Q: What does PBEsol give for VSn2 (Fddd) (+1.6% uniaxial strain along [010])?
A: The density of states within about 0.4 eV of the Fermi energy is 0.700 states/eV per atom, the ΔE vs. the undeformed cell is 2.287 meV per atom and the longitudinal stress in uniaxial tension (+) or compression (−) is 2.248 GPa.

Q: What does r2SCAN+rVV10 give for WSnS₄ (Pmma) (+1% uniaxial strain along [010], other dimensions held) (remark: doubtful: it relaxed to a cell whose proportions differ from the given one's by over 8%)?
A: The density of states within about 0.4 eV of the Fermi energy is 0.285 states/eV per atom, the ΔE vs. the undeformed cell is 0.955 meV per atom and the longitudinal stress in uniaxial tension (+) or compression (−) is 1.496 GPa.

Task: estimate the PBEsol result for Nb₂CN (Fd3̄m).
Answer: density of states within about 0.4 eV of the Fermi energy 0.360 states/eV per atom and energy per atom referenced to the Imma atomic arrangement -9.334 meV per atom

Q: What does MS2 give for Pd2TeSe3 (P21)?
A: The density of states within about 0.4 eV of the Fermi energy is 0.563 states/eV per atom.

Q: What does revTPSS give for Ta₄WTiC₆ (C2/m) (+1.2% biaxial strain in the (100) plane)?
A: The density of states within about 0.4 eV of the Fermi energy is 0.332 states/eV per atom.

Task: estimate the optB88-vdW result for Au4Al5Ga3 (P-42m) (P-42m order with 42% unlike pairs).
Answer: density of states within about 0.4 eV of the Fermi energy 0.332 states/eV per atom

Task: estimate the PBEsol result for Co₂ZnSn (P4/mmm) (spins alternating (001) planes).
Answer: density of states within about 0.4 eV of the Fermi energy 0.654 states/eV per atom, max. atomic spin moment ms 0.398 Bohr magnetons and energy difference ΔE relative to the calculation started from ferromagnetic (FM) order -2.06 meV per Co atom

Q: What does PBEsol give for Ti₂NbVO₈ (Pmmm)?
A: The density of states within about 0.4 eV of the Fermi energy is 0.422 states/eV per atom, the spin polarisation of the electronic states near the Fermi level is 58.48 % and the max. atomic spin moment ms is 1.293 Bohr magnetons.

Q: What does PBEsol give for HfNbN₂ (Imma)?
A: The density of states within about 0.4 eV of the Fermi energy is 0.367 states/eV per atom.

Q: What does LDA give for CSi2 (P3m1)?
A: The density of states within about 0.4 eV of the Fermi energy is 0.234 states/eV per atom.

Q: What does WC give for MnFeNi₆ (P4/mmm) (at 5 GPa)?
A: The density of states within about 0.4 eV of the Fermi energy is 0.897 states/eV per atom, the spin polarisation of the electronic states near the Fermi level is -15.20 % and the max. atomic spin moment ms is 3.032 Bohr magnetons.

Q: What does r2SCAN give for HfWTi₂O₈ (Pmm2) (-1.5% biaxial strain in the (001) plane)?
A: The density of states within about 0.4 eV of the Fermi energy is 0.128 states/eV per atom.